Task: estimate the DFT-r2SCAN result for Mg substituting for Al at the Σ5 (210)[001] symmetric tilt grain boundary in L12 Al3Sc (most stable site, one solute atom per 1.12 nm²).
Answer: minimum Mg-Al distance from the solute 2.80 angstrom, minimum Mg-Sc distance from the solute 2.99 angstrom and Mg solute Voronoi volume 18.2 Å^3